First-principles data

ordered Ga0.5Al0.5N (P3m1) / PBE0@PBE / calculated direct band gap 4.871 eV